Calculated properties

AlVRh$_2$ (Fm$\bar{3}$m) by DFT (PBEsol) -> volume 13 Å3/atom
CoAuAgIn (I-4m2) by DFT (PBEsol) -> magnetic moment per atom 0.0 μB per atom
MnS2 (P63mc), -2.4% biaxial strain in the (0001) plane by optPBE-vdW -> magnetic moment per atom 0.9 μB per atom
PbSi$_5$ (Fmm2), ε_[100] = -3%, uniaxial by DFT (PBEsol) -> electronic density of states near the Fermi level (within about 0.4 eV) 0.186 states/eV per atom, total energy per atom referenced to zero strain 5.872 meV atom⁻¹, uniaxial normal stress (compression negative) -2.361 GPa
Ag$_4$Pt$_5$ (I4/m) by DFT (r2SCAN) -> density 16.11 g cm⁻³, mean NN distance 2.772 angstrom, lattice parameter a 10.19 angstrom, length of lattice vector c 2.791 angstrom, avg. 1NN shell distance (Pt site) 2.806 angstrom
Al$_4$AgNiCo$_2$ (Pmm2) by DFT (LDA) (remark: doubtful: it includes the strain energy of another functional's geometry) -> heat of formation -0.5 eV per atom
B19 AuTi, ε_[010] = -1.5%, uniaxial by DFT (r2SCAN) -> magnetic moment per atom 0.6 μB per atom
Al$_2$Fe$_5$Si (Fmmm) by vdW-DF-cx -> magnetic moment per atom 0.0 μB per atom
Zn$_3$Pb$_2$S$_2$Se$_3$ (Imm2) by TASK -> computed electronic band gap 0.9 eV
GaZnAu$_2$Y$_4$ (R$\bar{3}$m) by PET-OMat-S (machine-learned potential) -> elastic stiffness constant C$_{44}$ 23.90 GPa, Poisson's ratio from the Hill-averaged bulk and shear moduli 0.329, speed of sound (longitudinal, polycrystalline) 3.684 km/s, transverse wave speed c$_T$ in a polycrystalline solid 1.858 km/s, θ$_D$ from elastic constants 217.1 K
Co$_8$WNb (P4/m) by DFT (r2SCAN) -> reflectance at 589 nm 57.98 %, n at 589 nm 4.414, optical extinction coefficient at a wavelength of 589 nm 3.565, n at 193 nm 0.943, optical extinction coefficient at a wavelength of 193 nm 2.233
AlAu$_2$Li (Fm$\bar{3}$m) by RPA@r²SCAN (remark: doubtful: it includes the strain energy of another functional's geometry) -> heat of formation -0.5 eV per atom